compound	functional	remark	energy barrier Eb for crossing the membrane from the physisorption well [eV]
one HF molecule on freestanding N-doped porous graphene (pore of one missing six-atom ring, 6 substitutional N atoms at the rim)	RPBE-D3(0) on r²SCAN+rVV10 geometries	r2SCAN+rVV10 missed its lab check on the few such cases measured; partly strain, at r2SCAN+rVV10's lattice constant	0.50
one He atom on free-standing monolayer h-BN with a triangular nine-atom hole (six B and three N) whose 9 rim atoms each carry one H	RPBE-D3(0) on r²SCAN+rVV10 geometries	r2SCAN+rVV10 missed its lab check on the few such cases measured; partly strain, at r2SCAN+rVV10's lattice constant; this method shows no barrier at that structure	-0.008